Within rSCAN, MgRhCo2C (P4/mmm) is found to have a density of states within about 0.2 eV of the Fermi level of 0.512 states/eV per atom, a spin polarisation near the Fermi level of 4.43 % and a largest spin moment on one atom of 1.230 μB.